DFT results

Formula & Space group & Functional & Energy of formation [eV/atom] \\
\hline
Rh2MnAl & P4/mmm & GGA-PBEsol & -0.63 \\